We ran rMS-RPBEl on NbPtCu4 (#216) (remark: doubtful: the average over energy may be far from the value at the Fermi level itself, and can even change the other way) and found that its electronic DOS in a window of about ±0.4 eV centered on the Fermi energy is 0.472 states/eV per atom.